We ran PW91 on LiAsCr4O8 (Imm2) and found that its mean electron mass is 0.89 electron masses. When Hf₂PtNiSn₂ (R3m, no. 160) is calculated with DFT-PBEsol, the mean electron mass is 0.77 electron masses.